Computed values

Formula & Symmetry & System & Theory & Result \\
\hline
Ba$_{3}$PdNb$_{2}$O$_{9}$ & P-3m1 & - & r2SCAN & modulus of elasticity in shear 77 GPa; Young's modulus E 196 GPa \\
Zn$_{2}$ScGaO$_{5}$ & P6$_{3}$/mmc & - & G0W0 with spin-orbit coupling & theoretical band gap E$_{g}$ 4.38 eV \\
Ge6AsN7 & P31c & - & HSE06 & magnetic moment 0.00 Bohr magnetons per atom \\
Ti$_{2}$TaRe$_{2}$Au$_{2}$ & I4/mmm & - & r2SCAN & cell volume per atom 16.1 A^3/atom \\
Nb$_{2}$CP MAX phase & - & - & r2SCAN & magnetic moment 0.00 Bohr magnetons per atom \\
WMo$_{2}$ & I4/mmm & - & PBEsol & formation energy per atom -0.01 eV/atom \\
Fe$_{2}$PtB$_{2}$(131) slab & Cmmm & - & r2SCAN & surface energy per unit area 2.12 J/m^2 \\
Sc$_{2}$TiN$_{3}$(001) slab & P4/nmm & - & r2SCAN & surface energy per unit area 1.31 J/m^2 \\
CsRu(CN)$_{3}$ & Fm-3m & ISPIN = 1 & r2SCAN & density 3.69 g cm⁻³; cohesion energy 5.77 eV/atom \\
Bi$_{2}$ZrO$_{5}$(001) slab & Pnma & - & the study of adsorption in HSE06 (starting from r²SCAN's structures) & CO adsorption energy (HSE06) -0.12 eV \\
Ti$_{5}$SiSb$_{3}$ & Cmcm & - & r2SCAN & density 6.43 g cm⁻³; signed distance to the hull of all other phases (positive above) 156 meV atom⁻¹; cohesion energy 4.47 eV/atom; total DOS at the Fermi energy 0.71 per eV per atom \\
ZrNbGa$_{4}$ & Pmc2$_{1}$ & - & r2SCAN & magnetic moment 0.00 Bohr magnetons per atom \\
Li$_{5}$Ga$_{2}$C$_{12}$ & P-3m1 & - & r²SCAN+rVV10 & B$_{0}$ 107 GPa \\
MgBeH$_{4}$ & Pnma & - & r2SCAN & density 1.14 g cm⁻³; signed distance to the hull of all other phases (positive above) 13 meV atom⁻¹; cohesion energy 2.64 eV/atom \\
L21 Co$_{2}$TiSi & - & - & r2SCAN & square root of the Fermi-surface average of v_F² 4.48 10⁵ m/s; ħω_p,a 2.99 eV; plasma frequency for light polarized along b 2.99 eV; plasma energy along the c direction 2.99 eV \\
Cs$_{7}$Sc$_{15}$S$_{18}$(0001) slab & R-3 & - & r²SCAN+rVV10 & surface energy per unit area 0.08 J/m^2 \\